pristine monoclinic ZrO2(-111), Si atom (in H6NSi2; bonded to 3 H and N; one of 2 alike) of reacted trisilylamine (split into SiH3 (on O) and H6NSi2 (on Zr)), surface concentration Γ = 0.75 nm⁻²
functional: r2SCAN ΔSCF on r2SCAN+rVV10 geometries
remark: its lab check passed, but had no case like this; other products may be lower
Si 2p3/2 core ionization energy (relative to the vacuum level of the surface with no adsorbate, calibrated using one experimental peak): 105.80 eV

GaN (P63mc) with O on 2.78% of the N sites (1.2×10²¹ cm⁻³), periodic array of neutral dopants, at the undoped r2SCAN lattice, no spin-orbit coupling
functional: LAK on r2SCAN geometries
remark: the same calculation in HSE06 missed its lab check
theoretical Δ(E_C − E_V) of the pristine host with the same density n of jellium-compensated electrons: -0.022 eV
upward shift of the absorption onset energy (pristine host, same electron density, uniform neutralising background): 1.471 eV
electron optical effective mass (undoped host, same electron concentration, jellium background): 0.459 m_0
Drude plasma frequency of the pristine host with the same electron concentration and a uniform compensating background: 1.91 eV

amorphous In-Ga-Zn oxide (In:Ga:Zn = 2:1:1), O atom (bonded to 4 In; 2.75 Å from the defect) at an O vacancy holding one H (charge +1; as H on metal; the missing O was bonded to 3 In and 1 Ga; nearest metals In at 2.0 Å, Ga at 2.0 Å, In at 2.7 Å, In at 3.3 Å and Ga at 3.6 Å)
functional: HSE06 on r2SCAN geometries
remark: such values missed their lab check; a learned potential made the glass; the sign means little, as η is near 1
¹⁷O C_Q: 1.84 MHz

reaction Ni(CO)4* → Ni(CO)3* + CO* on Al/Ni-terminated NiAl(110) precovered with 3.2 CH3 per nm², 0.94 nm² surface supercell
functional: harmonic transition-state theory on r2SCAN+rVV10//rev-vdW-DF2
remark: the same calculation in rev-vdW-DF2 missed its lab check on clean surfaces' barriers; may be too fast, as any rise to the separated fragments isn't counted
log10 of the reactive sticking coefficient at 300 °C, neglecting site blocking by the layer: 0.0

YIr4B4 in No. 86, r2SCAN-relaxed structure
functional: r2SCAN + Boltzmann transport with a constant relaxation time
remark: this method missed its lab check on Hall coefficients for a constant mean free path; so anisotropic that a polycrystal's value can lie far from the mean
initial slope dρ_H/dB of the ordinary Hall resistivity for B ∥ a at 295 K (negative if electron-like): 5.42 ×10⁻¹⁰ m³/C
ordinary Hall coefficient R_0 in the low-field limit (T = 295 K, H ∥ c, negative for electrons): 3.68 ×10⁻¹⁰ m³/C
ordinary Hall effect (OHE) coefficient averaged over orientations at 295 K (weak field, negative for electrons): 4.84 ×10⁻¹⁰ m³/C

two-monolayer pseudomorphic Ti film on Ta(110)
functional: r2SCAN+rVV10
remark: the added element's arrangement is assumed
workfunction: 4.1 eV

individual Ir adatom on Cu(110) at +1.5% (tensile) in-plane biaxial strain
functional: transition-state theory on PBEsol with r2SCAN+rVV10's prefactor
remark: not checked against measurements; the adatom is metastable, as it's lower once it enters or rearranges the surface
single-path hopping rate in the most favourable direction at 25 °C: 1400 s⁻¹
single-path hopping rate in the most favourable direction at 100 °C: 97000 s⁻¹
single-path hopping rate in the most favourable direction at 250 °C: 1.2e+07 s⁻¹
single-path hopping rate in the most favourable direction at 400 °C: 1.8e+08 s⁻¹

SiH3OC(CH3)(CHC(CH3)(O))* → acac* + SiH3* on Rh(111), acac: acetylacetonate
functional: harmonic transition-state theory on RPBE//rev-vdW-DF2
remark: the barrier may be far too high, as the path may not begin at the reactant's lowest pose; it probably has a faster way to split; no saddle was found on the path; a reactant or product has no intact minimum; further bonds break past the saddle
log₁₀ of the surface reaction probability per collision from the gas phase at 300 °C: -8.4

interstitial O in amorphous In-Ga-Zn oxide (In:Ga:Zn = 3:2:1), at a site where it rests at charge 0 as a peroxide ion, with O bonded to Ga at 1.91 Å, In at 2.16 Å, and O bonded to Zn at 1.98 Å, Ga at 2.01 Å
functional: HSE06 (relaxed in HSE06)
remark: a learned potential made the glass; not checked against measurements, and a related check on crystals missed; the RPA puts such levels lower in energy; one site in one model
(0/2-) transition level below the conduction band: 0.91 eV

reaction Ni(acac)2* → Ni(acac)* + acac* on Si-terminated NiSi2(111), acac: acetylacetonate
functional: optB88-vdW//rev-vdW-DF2
remark: this method puts whole depositions too far uphill
reaction energy with each species adsorbed separately: -1.65 eV

Sr-substituted SrTiO3 perovskite (1 Sr replacing Ti, 1 O vacancy, 8-f.u. cell), most stable configuration found, fully relaxed, P1 symmetry, pseudocubic a ≤ b ≤ c, clamped single-domain values at 0 K
functional: r2SCAN+rVV10 with PBEsol's Born charges and ε∞
remark: this method missed its lab check; the cell is polar, so this may be a frozen ferroelectric's response; omits the quantum motion that keeps real SrTiO3 non-polar
average total (electronic + ionic) dielectric constant: 52.0
static dielectric constant ε_0 in the a direction: 52.8
static dielectric constant along b: 66.7
static ε_r along c: 36.5

4H-SiC in P63mc, F on C's site, 4H polytype, hexagonal (h) C site, charge +1, F relaxed off the site, no free-carrier scattering, 1e20 defects/cm³
functional: HSE06 (partly with r2SCAN force constants) + T-matrix and Boltzmann transport
remark: the same calculation in r2SCAN missed its lab check on dopants that give free carriers; from a small supercell, whose images affect the defect strongly
average inverse relaxation time for phonon-defect scattering at 2 THz (mass term only): 0.0044 ns⁻¹
average inverse relaxation time for phonon-defect scattering at 3 THz (mass term only): 0.023 ns⁻¹
average inverse relaxation time for phonon-defect scattering at 4 THz (mass term only): 0.075 ns⁻¹
average inverse relaxation time for phonon-defect scattering at 6 THz (mass term only): 0.44 ns⁻¹
average inverse relaxation time for phonon-defect scattering at 8 THz (mass term only): 2.5 ns⁻¹
average inverse relaxation time for phonon-defect scattering at 12 THz (mass term only): 2.6 ns⁻¹

zinc-blende ZnTe, La(Zn) center, μ_i = μ_i(pure element) for every species
functional: rev-vdW-DF2 with HSE06 band edges
remark: not checked against measurements
defect formation enthalpy with the Fermi energy at midgap: -0.69 eV
most stable charge state with the Fermi level at midgap: 1 e

a-InGaZnO4, O atom (of a hydroxyl; neighbours Ga at 2.02 Å (which has 5 O), Zn at 2.02 Å (5 O), Ga at 2.08 Å (5 O); H at 0.970 Å; 0.97 Å from the defect) at interstitial H (charge +1; as a hydroxyl; nearest metals Ga at 2.4 Å, Ga at 2.7 Å, Zn at 2.7 Å, Ga at 2.8 Å and Ga at 3.2 Å), spectral broadening 1 eV, measured ZnO peak used as the energy calibration standard
functional: r2SCAN with half a core hole
remark: such values missed their lab check; a learned potential made the glass; includes a lasting rearrangement of the glass
photon energy at which the O K-edge absorption cross section first reaches 0.25 Mb: 534.78 eV
center of mass of the O K-edge XAS spectrum between 528 and 548 eV: 540.65 eV
photon energy of the 1st of 3 absorption maxima at the oxygen K edge: 536.6 eV
O K-edge XAS peak position (peak 2 of 3): 538.8 eV
O K-edge absorption peak energy (3rd of 3 peaks): 542.9 eV

polar orthorhombic Hf0.5Zr0.5O2 with Si substituting for 6.25% of the cations, (111)-oriented film at -2% epitaxial strain, biaxial, one Hf15Zr15Si2O64 special quasirandom structure, uniform switching in which polar layers become spacers and vice versa
functional: HSE06 on r2SCAN+rVV10 geometries
remark: not checked against measurements; the path passes a structure below both polar states
energy barrier for polarization reversal: 9.3 meV per formula unit

F⁻-mediated splitting of Si(OH)3-OSi(OH)3 (SiO2 model cluster) at its Si–O bond under aqueous conditions, no further explicit waters, etchant at 1 mol/L, associative path
functional: r2SCAN-D4/SMD//B3LYP-D4
remark: this method missed its lab check; with so few waters the separated reactants lie too high, so the etchant seems too reactive
ΔG(separated reactants → reactant complex) at 25 °C: -78.2 kJ/mol
ΔG_TS1 relative to the sum of the isolated reactants (Si–F bond making, T = 25 °C): -50.0 kJ/mol
Gibbs free energy of the intermediate (adduct) relative to the separated reactants at 25 °C: -70.4 kJ/mol
Gibbs free energy of TS2 (Si–O bond cleavage) relative to the separated reactants at 25 °C: -33.7 kJ/mol
relative Gibbs energy of the post-reaction complex (25 °C, separated reactants as zero): -51.1 kJ/mol

lanthanum–aluminum co-doped tetragonal Hf0.5Zr0.5O2 (P42/nmc), on 3.12% and 3.12% of cation sites respectively, with 1.56% of O sites vacant as compensation, relaxed lattice parameters and positions (zero stress), one Hf15Zr15LaAlO63 SQS, no configurational averaging
functional: r2SCAN+rVV10
remark: not checked against measurements; the tetragonal cell is distorted, and is tetragonal only on average
theoretical E_gap (counting any defect levels): 4.5 eV

bond scission of adsorbed HCHO that gives HCO* and H* on platinum (111)
functional: RPBE//rev-vdW-DF2
remark: not checked against measurements
reaction energy with each species adsorbed separately: -0.94 eV

cristobalite-like germanium(IV) selenide in No. 122, P(i) center
functional: HSE
d_min(P–Se), q = +1: 2.21 angstrom
d_min(P–Se), q = 0: 2.15 angstrom
d_min(P–Se), q = -1: 2.21 angstrom

the reaction CH3C(CH2)OH* → CH3C(CH)OH* + H* on Ru(0001)
functional: rev-vdW-DF2
carbon-hydrogen distance in the activated complex (bond being broken): 1.55 angstrom
imaginary frequency of the transition state (magnitude, rigid slab): 826 cm^-1
q_Bader(ads) at the TS: -0.39 e
zero-point energy correction to the forward activation energy: -0.13 eV

gas-phase dissociative ionization e⁻ + Si(CH2SiMe3)F3 → Si(CH2SiMe3)F2 + F⁺ + 2 e⁻
functional: r2SCAN-D4//ωB97X-D3(BJ)
remark: not checked against measurements
thermochemical threshold at 0 K: 24.39 eV

metathesis reaction IrF6 + BCl3 → IrClF5 + BCl2F in the gas phase
functional: PW6B95-D3(BJ)//ωB97X-D3(BJ)
remark: not checked against measurements; strong spin-orbit coupling is left out
transition-state enthalpy at 298 K (relative to the separated reactants, quartet path, step 2 of 2): 55.7 kJ/mol

OH-terminated amorphous SiO2 (4.1 OH nm⁻²), bis(ethylcyclopentadienyl)ruthenium adsorbed on a full inhibitor layer of bis(dimethylamino)dimethylsilane (bound by SiMe2(NMe2)2 + H* → SiC4H12N* + C2H7N; 2.1 per nm²), less one molecule per cell,, 1.45 nm² surface unit cell
functional: transition-state theory on HSE06-D3(BJ)//r2SCAN+rVV10
remark: not checked against measurements; one patch of a glass that a learned potential made; the reference layer relaxed to a lower form; the slab has a lower form; with estimated vibrations
Arrhenius desorption activation energy of the intact molecule at 250 °C: 0.93 eV
base-10 logarithm of the rate constant for desorption of the intact molecule in s⁻¹ at 150 °C: 7.2
base-10 logarithm of the rate constant for desorption of the intact molecule in s⁻¹ at 250 °C: 9.3
base-10 logarithm of the rate constant for desorption of the intact molecule in s⁻¹ at 350 °C: 10.7

gaseous As(NH2)⁻, doublet, anion of: amidoarsenic
functional: ωB97X-D3(BJ)
harm. freq. (mode 1/6, ascending): 498 cm^-1
harm. freq. (mode 2/6, ascending): 636 cm^-1
harm. freq. (mode 3/6, ascending): 880 cm^-1
harm. freq. (mode 4/6, ascending): 1567 cm^-1
harm. freq. (mode 5/6, ascending): 3543 cm^-1
harm. freq. (mode 6/6, ascending): 3632 cm^-1